Calculated properties

| compound | symmetry | theory | result |
|---|---|---|---|
| Fe3Ni13 | P-6m2 | r2SCAN | density ρ 8.97 g/cm^3; formation energy with respect to competing phases 20 meV per atom; cohesive energy (E<sub>coh</sub>) 4.73 eV atom⁻¹; density of states at the Fermi energy 0.74 per eV per atom |
| rhombohedral zinc zirconium nitride (ZnZrN<sub>2</sub>) | R-3m, #166 | r2SCAN | density ρ 6.77 g/cm^3; formation energy with respect to competing phases 106 meV per atom; cohesive energy (E<sub>coh</sub>) 5.20 eV atom⁻¹ |